Task: estimate the r2SCAN+rVV10 result for the reaction SiMe(NMe2)3 → C7H20N3Si* + H* (by C-H scission, with the H going to the surface's N; SiMe(NMe2)3 = tris(dimethylamino)(methyl)silane) on bare TiN(100) (1.16 nm² cell).
Answer: Bader charge of the reacting Ti atom at the transition state 1.86 e, Bader charge of the reacting N atom at the transition state -1.74 e, Bader charge of the reacting C atom at the transition state -1.21 e and Bader charge of the reacting H atom at the transition state 0.36 e